ordered Ga0.5Al0.5 (R-3m), substitutional Sn impurity at the Ga site, Sn doping level: 6.25% by RPBE (remark: doubtful: the k-mesh, or the interpolation on it, may be too coarse) -> DOS within ~0.4 eV of E_F 0.405 states/eV per atom
ordered Sn0.5Ge0.5 (P3m1), neutral antisite Sn on the Ge sublattice (site 1 of 3), 24-atom simulation cell, Ge-rich chemical potentials by DFT-PBEsol -> formation enthalpy -0.07 eV
1T'-tantalum ditelluride (C2/m), ultrathin sheet, 1 monolayer by PET-MAD-S 1.6 (machine-learned potential) (remark: doubtful: it includes the strain energy of another functional's geometry) -> ΔE_f -0.40 eV per atom
ordered In0.4Ga0.2Al0.4P (Cm), neutral antisite In on the Al sublattice (site 1 of 2), 30 atoms/cell by DFT-PBE -> average displacement of first-nearest-neighbor atoms away from the defect site 0.148 Å, largest displacement magnitude among host-lattice atoms 0.150 Å